Calculations on trigonal WSi5C6 (P3m1, #156) with vdW-DF-cx (remark: doubtful: it includes the strain energy of another functional's geometry) yield an E_form of -0.1 eV/atom.
With DFT (r2SCAN), we obtain for trigonal Cs2LaLuS4 (P-3m1, #164) an E_form of -2.1 eV/atom.
Calculations on CsKNb2O6 (R3m) with hybrid DFT (HSE06) yield an E_form of -2.5 eV/atom.
With TM, we obtain for tetragonal ScAgS2 (P-42_1m, #113) an E_form of -1.3 eV/atom.
With r2SCAN-L, we obtain for tetragonal NbVAl6 (P4/mmm, #123) an E_form of -0.4 eV/atom.
Calculations on monoclinic InGa3Sb4 (Pm, #6) with DFT (r2SCAN) yield an E_form of -0.2 eV/atom.
With DFT (r2SCAN), we obtain for tetragonal Co5NiAl2 (I4/mmm, #139) an E_form of -0.2 eV/atom.
Calculations on monoclinic In2PSb (C2/m, #12) with SOGGA11 yield an E_form of -0.1 eV/atom.